Computed values

- sapphire (Al2O3), Sb(Al), in its lowest form at each charge: DD-r²SCAN (remark: the supercell may bias an open shell's anisotropy; not checked against measurements) algebraically smallest eigenvalue of P_ij, the elastic dipole tensor, in the -1 charge state with E_F at the valence-band edge (positive if the crystal expands) 17.4 eV, intermediate principal double-force moment of the defect (elastic dipole, positive = expansive), charge -1, Fermi level at the top of the valence band 38.7 eV, highest principal component of the elastic dipole tensor, P_max (charge state -1, Fermi level at the valence band maximum, positive for expansion of the host) 38.7 eV